First-principles data

r2SCAN+U run on SrPbTi₂O₆ [Amm2, no. 38] finished: formation energy from the elements = -3.00 eV/atom
r2SCAN run on Ba2LaFe3O9 [P4/mmm] finished: formation energy from the elements = -2.43 eV/atom
r2SCAN run on HgInPSe [R3m, no. 160] finished: formation energy from the elements = -0.33 eV/atom
r2SCAN run on BaSr4Ti5O15 [P4/mmm] finished: formation energy from the elements = -3.45 eV/atom